{"compound": "LaGe", "space_group": "Cmcm", "method": "r2SCAN", "formation energy [eV per atom]": -0.95}
{"compound": "AgSbTe2", "space_group": "R-3m", "method": "optB86b-vdW", "formation energy [eV per atom]": -0.07, "measured": "AgSbTe2 (Fm-3m): formation enthalpy = -44.5 kJ/mol (298 K, EMF)"}